First-principles data

With LAK + Boltzmann transport with a constant mean free path, we obtain for La2PBr2 (P-3m1) (r2SCAN structure) (remark: the same calculation in r2SCAN missed its lab check; without dispersion, so weakly bound layers or chains may lie too far apart; so anisotropic that a polycrystal's value can lie far from the mean; numerically unsure, as it hardly conducts in one direction) a low-field ordinary Hall constant at 295 K for a field applied along the a direction (positive if hole-like) of -4.65 ×10⁻¹⁰ m³/C, a low-field ordinary RH (295 K, H ∥ c) of -9.08 ×10⁻¹⁰ m³/C and a directional mean of the ordinary Hall coefficient for ωcτ ≪ 1 at 295 K (RH < 0 for electrons) of -6.12 ×10⁻¹⁰ m³/C.